| Compound | Space group | Functional | Enthalpy of formation [eV/atom] |
|---|---|---|---|
| monoclinic Ba2In2O5 (barium indium oxide) | C2/m | MACE-MPA-0 (machine-learned potential) | -2.14 |
| rhombohedral Mo2 Pt1 Se3 Te3 | R3 | rev-vdW-DF2 | -0.14 |